First-principles data

According to DD-r2SCAN + one-dimensional multiphonon theory with HSE06 coupling, the vacancy–N complex (V$_\text{C}$–N$_\text{C}$) in 4H-SiC (C(h) and C(k) sites, total magnetization 1 μ_B (q = +2) and 0 μ_B (q = +1)) (remark: a lower electronic state was found; the pair isn't bound at some charges; such values missed their lab check badly, and real capture can be far faster) has a hole-capture cross section of the +1 charge state at 300 K, direct multiphonon process of 8.4e-20 cm². At the PBEsol level, the band of the Si-H stretch of SiH3 bonded to Si (2 modes per cell) at the reacting site after the step Si2H6(g) → Si2H5* + H* (at two bonded surface atoms (bare Si and bare Ge)) on otherwise H-terminated Si(110) (1.3 nm² supercell) (remark: the product may have lower forms) shows an average interatomic distance in the bonds that stretch of 1.501 angstrom. At the harmonic transition-state theory on RPBE//rev-vdW-DF2 level, the reaction AlCl3* + CuI* → AlCl3I* + Cu* on Al/Cu-terminated η2-CuAl(001) (axes b < c < a) (remark: the barrier may be too low, as DFT didn't follow the whole path) shows a log10 k$_{fwd}$ (s⁻¹ per site, unit coverages) at 200 °C of -5.6, a log10 k$_{fwd}$ (s⁻¹ per site, unit coverages) at 300 °C of -2.4, a log10 k$_{fwd}$ (s⁻¹ per site, unit coverages) at 400 °C of -0.2 and a log10 of the reverse rate constant in s⁻¹ at 300 °C, per site at unit coverages of 5.8. At the PBE0-D3(BJ)//ωB97X-D3(BJ) level, the product-side complex on the gas-phase ligand-exchange pathway from PtF$_{6}$ + In(CH$_{3}$)$_{3}$ to Pt(CH$_{3}$)F$_{5}$ + In(CH$_{3}$)$_{2}$F (triplet electronic state) (remark: not checked against measurements; strong spin-orbit coupling is left out) shows a H(298 K) − ΣH(free reactants, 298 K) of -508.5 kJ/mol. According to r2SCAN+rVV10, the reaction SiHMe3 → SiMe3* + H* (dissociative adsorption) on Cu(111) clean surface (surface cell area 0.88 nm²) (remark: not checked against measurements) has a pre-reaction adsorption energy, negative when bound of -0.68 eV and a ΔE$_{rxn}$ from the separated reactants to the product of -1.07 eV. According to PBEsol, Zn/Zr co-substituted wurtzite GaN with cation-site fractions of 8.33% Zn and 8.33% Zr (film orientation (0001), +2% biaxial strain, single quasi-random Ga$_{40}$Zn$_{4}$Zr$_{4}$N$_{48}$ supercell, mono-domain) (remark: the same calculation in r2SCAN+rVV10 missed its lab check) has a piezoelectric strain coefficient d$_{33}$,f of a clamped thin film, normal to the film plane of 5.32 pm/V. At the RPBE on r2SCAN geometries level, dissolved Ti in OsAl [Pm-3m] (rich limits set by the pure elements or spontaneous vacancies, ignoring other compounds) (remark: the same calculation in r2SCAN missed its lab check) shows an equilibrium activation energy for diffusion by the Al vacancy mechanism, relative to its most stable site (Os-rich limit) of 6.16 eV and an equilibrium E$_{a}$ for Al-vacancy-assisted diffusion from the ground-state site, Al-rich of 6.97 eV. According to HSE06, an As vacancy near the interface of Al2O3 on As-terminated In0.5Ga0.5As(001) (3.8 Å into the In0.5Ga0.5As from interface 1, the upper As-terminated (001) face of In0.5Ga0.5As against Al2O3, at a site bonded to 2 Ga + 2 In) (remark: one site in one model) has a total spin magnetic moment (q = 0) of 1 μ_B, a shortest distance between neighboring atoms across the vacancy, Ga-In, charge state 0 of 2.93 angstrom and a highest Hirshfeld atomic spin density, on Ga, q = 0 of 0.20 μ_B. According to optB86b-vdW, a bilayer of PtSSe (Se-Pt-S from the bottom) on SnS2 in AbC BaC stacking (sites lettered from the bottom, anions in capitals, strained to a common lattice) (remark: not checked against measurements; sensitive to the choice of valence shells) has a total energy relative to the AbC AcB stacking of 12.68 meV per unit cell and a vdW gap d$_{vdW}$ (atomic plane to atomic plane) of 3.019 angstrom. According to PBEsol on r2SCAN geometries, substitutional Sb on the Ti site in TiC [Fm-3m] (remark: not checked against measurements) has a dissolution energy of Sb with elemental bulk Sb and Ti as reference states of 6.95 eV. According to optB88-vdW on rev-vdW-DF2 geometries, an ordered monolayer of the thiol C12H23F3S (R-SH → RS* + ½ H2, R = 12,12,12-trifluorododecyl) on bare Ir(111) surface (coverage 4.49 molecules nm⁻², 2 per surface cell) (remark: this kind of calculation missed its lab check; such changes were mostly too negative; noisy by about 0.05 eV) has a work function shift ΔΦ on coating of -0.23 eV. According to r2SCAN+rVV10, an F atom (bonded to Mo; F-Mo 1.83 Å; one of 2 alike) of intact adsorbed MoF6 on bare w-ZnO(10-10) (θ = 0.75 nm⁻²) (remark: at best metastable, as a reacted form is lower; a bond of the surface opens) has a z coordinate relative to the highest non-hydrogen atom of the slab without adsorbate of 2.3 angstrom. At the r2SCAN+rVV10 level, the band of the Zn-C stretch of CH2 bonded to C and Zn (one mode per cell) at the reacting site after the step ZnEt2 → ZnEt* + Et* on clean Mo(110) surface (1.1 nm² supercell) (remark: such values missed their lab check in r2SCAN+rVV10; the product may have lower forms) shows a harmonic wavenumber of 505 cm-1 and a harmonic frequency with H replaced by D of 463 cm-1. At the r2SCAN+rVV10 level, an unsupported 8-cation-layer slab model of the (110) surface of cubic fluorite CeO$_{2}$ (Fm-3m) (double-sided NH$_{3}$ adsorption, 2 per side per 42 Å² cell) (remark: not checked against measurements) shows a ⟨q$_{Bader}$⟩ of cations in cation layer 1 (surface layer = 1, average of both faces) of 2.33 e, a ⟨q$_{Bader}$⟩ of cations in cation layer 2 (surface layer = 1, average of both faces) of 2.38 e, a ⟨q$_{Bader}$⟩ of cations in cation layer 3 (surface layer = 1, average of both faces) of 2.38 e and a ⟨q$_{Bader}$⟩ of cations in cation layer 4 (surface layer = 1, average of both faces) of 2.38 e. According to optB88-vdW//rev-vdW-DF2, Co(CH$_{2}$CHCH$_{2}$)(CO)$_{3}$* → Co(CH$_{2}$CHCH)(CO)$_{3}$* + H* on Co(0001) (remark: this method puts whole depositions too far uphill; a ligand is bound by another atom than usual) has a reaction energy E$_{rxn}$, non-interacting separate adsorbates of -0.27 eV. According to r2SCAN, a Zn atom (bonded to 4 O; 3.41 Å from the defect) at an O vacancy (charge +2; the missing O was bonded to 2 Ga and 1 Zn; nearest metals Ga at 1.6 Å, Ga at 2.0 Å, Zn at 2.0 Å, Zn at 3.0 Å and Zn at 3.4 Å) in amorphous Ga-Zn-O with Ga:Zn = 1:1 (remark: such values missed their lab check; a learned potential made the glass; includes a lasting rearrangement of the glass) has a ⁶⁷Zn quadrupole coupling constant (C_Q) of -13.0 MHz and an asymmetry parameter η of the electric field gradient tensor of 0.80.